{"compound": "hexagonal C1 Si1", "space_group": "P63mc, #186", "system": "interstitial Si at the C core of the basal 90° Shockley partial, 4H polytype, Burgers vector 1/3⟨1-100⟩, line along ⟨11-20⟩, glide plane (0001), core structure: glide set, with the single-period reconstruction, one defect per 12.3 Å of line", "method": "r²SCAN", "remark": "this method missed its lab check in Si; may include the metastable core's own relaxation", "dislocation binding energy for a Fermi level 0.51 eV above the valence band maximum, positive if attractive [eV]": 5.40, "dislocation binding energy for a Fermi level 2.07 eV above the valence band maximum, positive if attractive [eV]": 7.52}
{"compound": "reaction Ni(EtCp)2* → Ni(EtCp)* + (EtCp)* on Al-terminated NiAl(100)", "method": "rev-vdW-DF2", "remark": "DFT didn't follow the whole path", "d_TS(Ni-C), breaking bond [Å]": 2.15, "ν‡ (magnitude of the imaginary frequency, fixed slab) [cm^-1]": 39, "total net Bader charge of the adsorbed species in the TS geometry [e]": -1.97, "ZPE correction to E_a,fwd [eV]": -0.13}
{"compound": "N2(ads) on Cl-precovered Ru(0001) with an Cl areal density of 5.9 × 10^14 cm⁻²", "system": "1.02 nm² surface supercell", "method": "rev-vdW-DF2", "remark": "this method missed its lab check on clean surfaces", "adsorption energy (negative values indicate binding) [eV]": -0.78, "adsorption energy difference from the bare surface (positive if weaker) [eV]": -0.04}
{"compound": "barium-doped ZrO2 in the polar Pca2_1 phase, Ba on 6.25% of cation sites with compensating V_O on 3.12% of O sites", "system": "ε = +2% (biaxial), (001) film, Zr30Ba2O62 SQS supercell, uniform P reversal, oxygen moving across the cation planes via a Pbcm structure", "method": "r2SCAN+rVV10", "remark": "not checked against measurements", "polarization switching barrier [meV per formula unit]": 122.0, "end-point energy difference of the switching path (final minus initial) at fixed dopant arrangement [meV per formula unit]": 0.1, "½ΔP on switching, c-axis component [μC/cm²]": 64.6}
{"compound": "diamond-cubic Ge", "space_group": "Fd-3m", "system": "P on Ge's site next to Sb on Ge's site, at the measured lattice, charge 0, atom: Ge with 1 P at 2.34 Å and 3 Ge at 2.45 to 2.46 Å, 2.3 Å from the defect", "method": "r²SCAN", "ground-state partial charge on germanium from Bader analysis [e]": 0.16, "Δq_Bader(Ge) relative to the pristine bulk [e]": 0.16}
{"compound": "O3 adsorbed on the clean Ni(100) surface", "system": "coverage 1.04 per nm², reacted: split into 3 × O (on Ni), 2 O-O bonds opened", "method": "r2SCAN+rVV10", "remark": "this method missed its lab check; other products may be lower", "reactive adsorption energy E_ads vs. gas-phase adsorbate (more negative = stronger binding) [eV]": -10.16}
{"compound": "K_Ba–V_O co-doped perovskite BaTiO3 (2 K_Ba and 1 V_O in 8 formula units)", "system": "lowest-energy config. found, stress = 0, SG Cm, pseudocubic a ≤ b ≤ c", "method": "GGA-PBEsol", "remark": "not checked against measurements", "a-axis length [Å]": 3.956, "length of lattice vector b [Å]": 3.956, "lattice parameter c [Å]": 4.037, "formula-unit volume [Å3]": 63.19, "average bond angle at the anions bridging octahedra [deg]": 170.0, "greatest deviation of any interaxial angle from 90° [deg]": 0.2}
{"compound": "the reaction SiHCl3* → SiHCl2* + Cl* on Ru/Si-terminated CsCl-type RuSi(110) precovered with 6.2 CO per nm²", "system": "0.97 nm² cell", "method": "rev-vdW-DF2", "remark": "this method missed its lab check on clean surfaces' barriers; DFT didn't follow the whole path", "E_a from the adsorbed reactant [eV]": 1.24, "apparent activation energy relative to the gas-phase reactant [eV]": 0.76}
{"compound": "NiSi2", "space_group": "Fm-3m", "system": "Cr migration by the vacancy mechanism, on Ni's site, paired with a vacancy of Ni, rich limits set by the pure elements or spontaneous vacancies, ignoring other compounds", "method": "PBEsol on r2SCAN geometries", "remark": "the same calculation in r2SCAN missed its lab check; diffusion in real samples may be far faster", "activation energy of diffusion with equilibrium vacancies, Ni-rich [eV]": 6.14, "activation energy of diffusion with equilibrium vacancies, Si-rich [eV]": 4.78}
{"compound": "AlSb (F-43m) with Si on 1.56% of the Sb sites (2.7×10²⁰ cm⁻³)", "system": "periodic array of neutral dopants, at the undoped r2SCAN+rVV10 lattice, no spin-orbit coupling", "method": "r²SCAN", "remark": "not checked against measurements", "L-valley energy relative to the conduction band minimum in the undoped host [eV]": 0.229, "doping-induced shift of the L valley relative to the conduction band edge [eV]": -0.001, "energy of the Γ valley above the CBM (undoped) [eV]": 0.626, "doping-induced shift of the Γ valley relative to the conduction band edge [eV]": -0.002}
{"compound": "monolayer H-MoTe2 on a polar monolayer of CuGaP2Se6", "system": "√3×√3 on 1×1 cells, rotated by 30°, the polar layer strained to fit, the polar layer's dipole away from H-MoTe2, which lies on its side without the Cu", "method": "rev-vdW-DF2", "remark": "not checked against measurements; the polarity is only the starting one, as the polar layer doesn't keep both", "absolute VBM position (referenced to the vacuum above) [eV]": -5.045, "CBM energy referenced to the top-surface vacuum level [eV]": -4.406}
{"compound": "hexagonal La2O3", "space_group": "P-3m1, #164", "system": "Si substitutional on La adjacent to a Zr substitutional on La (Si(La)–Zr(La)), charge +2, atom: Si with 4 O at 1.63 to 1.68 Å, part of the defect", "method": "r²SCAN", "ground-state partial charge on silicon from Bader analysis [e]": 3.15}
{"compound": "gaseous HfMe3", "system": "name: trimethylhafnium", "method": "G0W0@ωB97X-D3(BJ)//ωB97X-D3(BJ)", "remark": "not checked against measurements", "electron binding energy of occupied level 1, numbered downward from the highest with degenerate levels taken together [eV]": 6.5, "electron binding energy of occupied level 2, numbered downward from the highest with degenerate levels taken together [eV]": 9.5, "electron binding energy of occupied level 3, numbered downward from the highest with degenerate levels taken together [eV]": 10.7, "electron binding energy of occupied level 4, numbered downward from the highest with degenerate levels taken together [eV]": 13.5, "electron binding energy of occupied level 5, numbered downward from the highest with degenerate levels taken together [eV]": 13.8, "electron binding energy of occupied level 6, numbered downward from the highest with degenerate levels taken together [eV]": 21.4}
{"compound": "amorphous Ga-Zn oxide (Ga:Zn = 1:2)", "system": "O atom (bonded to 3 Zn; 3.14 Å from the defect) at an O vacancy holding two H (charge 0; as two H on metals; the missing O was bonded to 1 Ga and 3 Zn; nearest metals Zn at 2.0 Å, Ga at 2.2 Å, Zn at 2.3 Å, Zn at 2.3 Å and Ga at 3.3 Å)", "method": "r²SCAN", "remark": "not checked against measurements; a learned potential made the glass; with the core hole its sign may differ", "initial-state O 1s core-level shift (CLS) from the mean O binding energy in the defect-free film [eV]": -0.53, "initial-state O 1s core-level binding energy shift relative to the same atom in the defect-free structure [eV]": 0.21}
{"compound": "cubic Mo", "space_group": "Im-3m, #229", "system": "randomly placed Ru atoms on Mo sites, N_defects/N_sites = 12.0/100", "method": "GGA-PBEsol", "root mean square deviation (RMSD) of atomic positions from the lattice sites [Å]": 0.06, "ε_max, largest principal strain against the volume-matched perfect crystal, in any cell, ±2 pp [%]": 0.2}
{"compound": "In-Ga-O in the amorphous phase (In:Ga at. ratio 3:1)", "system": "O atom (bonded to 3 In and 1 Ga; 3.09 Å from the defect) at an O vacancy (charge 0; the missing O was bonded to 2 In and 2 Ga; nearest metals Ga at 1.7 Å, In at 2.3 Å, Ga at 2.4 Å, In at 2.5 Å and Ga at 3.5 Å)", "method": "r²SCAN", "remark": "such values missed their lab check; a learned potential made the glass; the structure isn't a minimum in HSE06; it may ionize in a larger cell", "¹⁷O quadrupole coupling constant (C_Q) [MHz]": 2.98, "η_Q": 0.83}
{"compound": "gaseous Si(GeH3)Cl3", "system": "name: trichloro(germyl)silane", "method": "binary-encounter-Bethe (BEB) theory on Hartree-Fock orbitals with an ωB97M-V threshold", "remark": "this method missed its lab check", "peak value of the total electron ionisation cross-section Q_ion [Å²]": 15.8}
{"compound": "bare Pnma-NiSi(010) (shortest cell edge along b)", "system": "surface Ni atom (bonded to 4 Si, and to W of the adsorbate; 0.1 Å above the adsorbate-free surface's top heavy atom) beside intact adsorbed W(NtBu)2(NMe2)2, adsorbed at an areal density of 0.44/nm²", "method": "RPBE ΔSCF on r2SCAN+rVV10 geometries", "remark": "its lab check passed, but had no case like this; the thin slab distorts; the surface is metastable, as it has a lower form; partly dissociated, with a bond stretched by over 18%", "Ni 2p3/2 CLS relative to the substrate component [eV]": -0.43}
{"compound": "In-Zn-O in the amorphous phase (In:Zn at. ratio 1:2)", "system": "O atom (bonded to 4 Zn at 1.94 to 2.07 Å), pristine structure from quench run 5", "method": "r2SCAN with semicore states", "remark": "such values missed their lab check; a learned potential made the glass", "¹⁷O quadrupole coupling constant (C_Q) [MHz]": -3.15}
{"compound": "aqueous conversion of [Cd(C2H7NO)(OH)(H2O)4]⁺ (octahedral, singlet, ligand bound by 1 amine N, protonated at alcohol O) to [Cd(C2H7NO)(OH)(H2O)2]⁺ (square pyramidal, singlet, ligand bound by 1 alcohol OH and 1 amine N, protonated at coordinated alcohol O)", "system": "balanced by liquid water; ligand, in any protonation state: ethanolamine", "method": "r2SCAN-D4/SMD//B3LYP-D4 with no outer waters", "remark": "not checked against measurements", "ΔG⦵ at 25 °C [kJ mol⁻¹]": -2.9}
{"compound": "β-Si3N4(0001) with 6.0 NH2/nm² and 6.0 NH/nm²", "system": "band of the antisymmetric Si-N stretch of NH bonded to two Si (one mode per cell) at the reacting site after the step N-H* + SiPh(OMe)3 → N-SiPh(OMe)2* + MeOH, 1.5 nm² supercell", "method": "rev-vdW-DF2", "remark": "not checked against measurements; the product may have lower forms", "infrared intensity I_⊥ (per cell, field perpendicular to the surface plane) [km/mol]": 100}
{"compound": "SiO2 on the polar faces of GaN", "system": "Si atom (bonded to 3 O at 1.54 to 1.57 Å; 2.4 Å from the defect's centre; 2.3 Å into the amorphous SiO2 from the interface at the Ga face (0001) of GaN) at an O vacancy (charge +2; 0.7 Å into the amorphous SiO2 from the interface at the Ga face (0001) of GaN) in a stack", "method": "r2SCAN ΔSCF on HSE06 geometries", "remark": "atoms' shifts narrowly missed their lab check; one small model of the interface; a final state kept from drawing electrons into an empty level; the frozen core made Si's shifts 12% too large in test molecules", "defect-induced shift in the Si 2p binding energy of the same atom [eV]": 2.45}
{"compound": "amorphous In-Ga-Zn oxide (In:Ga:Zn = 4:1:1)", "system": "In atom (bonded to 6 O; 3.68 Å from the defect) at an O vacancy with one H 2.9 Å away (charge -1; as H on metal; the missing O was bonded to 3 In and 1 Zn; the metals nearest to the vacant site are In at 1.9 Å, In at 2.1 Å, Zn at 2.2 Å, In at 2.2 Å and In at 3.6 Å)", "method": "HSE06 on r2SCAN geometries", "remark": "such values missed their lab check, which had only other elements; a learned potential made the glass; it may ionize in a larger cell; metals trap two of the electrons, and in HSE06 such forms are almost never as stable as charge +1", "C_Q (e²qQ/h) of ¹¹⁵In [MHz]": 120}
{"compound": "gas-phase dissociative electron attachment e⁻ + Co(acac)(C2H4) → Co(C2H4)⁻ + acac", "system": "acac: acetylacetonato", "method": "B2GP-PLYP-D3(BJ)//ωB97X-D3(BJ)", "remark": "not checked against measurements; spin-contaminated; a ground state's spin is unsure", "thermodynamic energy threshold E_thr at 0 K [eV]": 4.49}